## the reaction CH3CHNCH3* → CH3CNCH3* + H* on Al/Cu-terminated θ-CuAl2(101)
RPBE//rev-vdW-DF2 results
remark: not checked against measurements
ΔE of reaction with adsorbates at infinite separation: 0.05 eV

## dissociation of adsorbed SiCl₃I into adsorbed SiCl₃ and I on Mo/Si-terminated tetragonal MoSi₂(110)
r2SCAN+rVV10//rev-vdW-DF2 results
remark: not checked against measurements
ΔE of reaction with adsorbates at infinite separation: -0.49 eV

## (101̄0) face of AlN, otherwise bare, reaction OH* + H* → O* + H2(g) (elimination from an adsorbed fragment; the group's H leaves with the other site's H, and its O atom bonds to that site) at two bonded surface atoms (Al-OH and N-H), slab area 1.23 nm² per cell
rev-vdW-DF2//r2SCAN+rVV10 results
remark: not checked against measurements
ΔE_rxn (to separated products): 4.28 eV
energy of reaction to the adsorbed products, without desorption: 4.03 eV
energy cost of releasing the product molecule from the surface into the gas phase: 0.25 eV

## otherwise clean GaSb(110), reaction SiH3* → SiH2* + H* (decomposition of an adsorbed fragment; the group's H moves to a surface Ga atom that is two bonds from its site, and its Si atom bonds to a surface Sb atom that is bonded to its site) at two bonded surface atoms (Ga-SiH3 and Sb-H), 1.58 nm² cell
HSE06-D3(BJ)//r2SCAN+rVV10 results
remark: not checked against measurements
E_rxn: 0.74 eV
reaction energy for forming the product at the most favorable site found: 0.67 eV